Computed values

Calculations on the Si(111) surface, reconstructed (2×2) with adatoms and rest atoms and initially bare, after adsorbing 2.0 HF per square nanometre (simulation cell with a 1.53 nm² cross-section parallel to the surface) with r²SCAN+rVV10 (remark: a rebuilt layer, which a real surface needn't reach; from a provisional projection) yield an average ICOHP of the H-Si bonds for added H coordinated to 1 Si of -5.96 eV and a mean ICOBI per H–Si bond, added H with 1 Si neighbors of 0.94.